Computed values

Task: estimate the HSE06 result for the (Zr_Hf–Ti_Hf) defect complex in baddeleyite-type HfO₂ (charge -2, spin 1, about C1 symmetry, nucleus: Ti with 7 O at 2.14 to 2.34 Å, part of the defect and with the most spin) (remark: transition-metal guests' couplings missed their lab check; much of the isotropic part may be the PAW potential's error; the orbital term is left out, and may be large).
Answer: ⁴⁷Ti hyperfine matrix eigenvalue with the smallest absolute value 34.4 MHz, principal value of A(⁴⁷Ti) with the second-largest magnitude 41.1 MHz, ⁴⁷Ti hyperfine matrix eigenvalue with the largest absolute value 45.9 MHz and core spin-polarisation contribution to the ⁴⁷Ti Fermi contact term 49.7 MHz

Task: estimate the HSE06 result for the (Ti_Hf–F_O) defect complex in ordered Hf₀.₅Zr₀.₅O₂ (Pc, no. 7) (polar orthorhombic phase, Hf and Zr in alternate (001) planes, charge 0, spin 1/2, on the O site with 2 Hf and 1 Zr at a mean 2.11 Å, about C1 symmetry, nucleus: Ti with 6 O at 2.02 to 2.43 Å and 1 F at 2.15 Å, part of the defect and with the most spin) (remark: transition-metal guests' couplings missed their lab check; much of the isotropic part may be the PAW potential's error; the orbital term is left out, and may be large).
Answer: ⁴⁷Ti hyperfine matrix eigenvalue with the smallest absolute value 24.7 MHz, principal value of A(⁴⁷Ti) with the second-largest magnitude 32.9 MHz, ⁴⁷Ti hyperfine matrix eigenvalue with the largest absolute value 82.6 MHz and core spin-polarisation contribution to the ⁴⁷Ti Fermi contact term 62.2 MHz